{"formula": "amorphous HfO2 with 6.7 OH per nm²", "case": "C atom (in C3H7Cl2Si; bonded to 3 H and C) of reacted Si(nPr)Cl3 (split into C3H7Cl2Si (on O) and Cl (on Hf)), coverage 0.84 per nm²", "xc": "HSE06 ΔSCF on r²SCAN+rVV10 geometries", "remark": "its lab check passed, but had no case like this; one small patch, and a learned potential made the glass; other products may be lower", "BE(C 1s) relative to E_vac of the surface prior to adsorption (single-line experimental calibration) [eV]": 289.54}
{"formula": "hydroxylated α-Al2O3(0001) (15.3 bridging OH/nm²)", "case": "C atom (in C6H17HfN2O; bonded to 3 H and N; one of 2 alike) of the adsorbed product of the step O-Hf(NEtMe)3* + H2O → O-Hf(NEtMe)2(OH)* + HNEtMe (earlier: Hf(NEtMe)4 binds at O-H and loses NEtMe as HNEtMe), coverage 0.73 per nm²", "xc": "PBEsol ΔSCF on r²SCAN+rVV10 geometries", "remark": "its lab check passed, but had no case like this; the product may have lower forms", "BE(C 1s) relative to E_vac of the surface prior to adsorption (single-line experimental calibration) [eV]": 289.46}
{"formula": "a-SiO2 with OH coverage of 4.1 nm⁻²", "case": "C atom (in C6H16NSi; bonded to H, N and 2 C; one of 2 alike) of reacted SiH3(NiPr2) (split into C6H16NSi (on O) and H (on Si)), coverage 0.69 per nm²", "xc": "r²SCAN ΔSCF on r²SCAN+rVV10 geometries", "remark": "its lab check passed, but had no case like this; one small patch, and a learned potential made the glass; the surface is metastable, as it has a lower form; other products may be lower", "BE(C 1s) relative to E_vac of the surface prior to adsorption (single-line experimental calibration) [eV]": 291.54}
{"formula": "bare Ir(111) surface", "case": "C atom (bonded to 3 H and N; one of 8 alike) of intact adsorbed Ti(NMe2)4, coverage 0.98 per nm²", "xc": "RPBE ΔSCF on r²SCAN+rVV10 geometries", "remark": "its lab check passed, but had no case like this", "C 1s binding energy (referenced to the Fermi level, calibrated to one measured line) [eV]": 285.20}
{"formula": "bare Mo(110) surface", "case": "C atom (bonded to 3 F and C) of intact adsorbed CF3COOH, coverage 0.89 per nm²", "xc": "RPBE ΔSCF on r²SCAN+rVV10 geometries", "remark": "its lab check passed, but had no case like this", "C 1s binding energy (referenced to the Fermi level, calibrated to one measured line) [eV]": 291.38}
{"formula": "bare Si(100), with buckled dimers (p(2×2))", "case": "C atom (in C4H10Al; bonded to 2 H, C and Al; one of 2 alike) of reacted AlEt3 (split into C4H10Al (on Si) and C2H5 (on Si)), coverage 0.85 per nm²", "xc": "r²SCAN ΔSCF on r²SCAN+rVV10 geometries", "remark": "its lab check passed, but had no case like this; other products may be lower", "BE(C 1s) relative to E_vac of the surface prior to adsorption (single-line experimental calibration) [eV]": 288.12}
{"formula": "bare Ru(0001) surface", "case": "C atom (in C2H5; bonded to 2 H and C, and to 3 Ru of the surface) of reacted GaEt3 (split into C2H5Ga (on Ru) and 2 × C2H5 (on Ru)), coverage 0.99 per nm²", "xc": "PBEsol ΔSCF on r²SCAN+rVV10 geometries", "remark": "its lab check passed, but had no case like this; other products may be lower", "C 1s binding energy (referenced to the Fermi level, calibrated to one measured line) [eV]": 284.61}